| Compound | Space group | Method | Result |
|---|---|---|---|
| rhombohedral F6SiZn | No. 148 | DFT-r2SCAN | volumetric mass density 3.90 g/cm³; formation energy ΔEcp relative to the most competing phases -31 meV atom⁻¹; cohesive energy 4.54 eV atom⁻¹ |
| cubic GaOTi3 | No. 221 | r²SCAN+rVV10 | E_f -1.4 eV atom⁻¹ |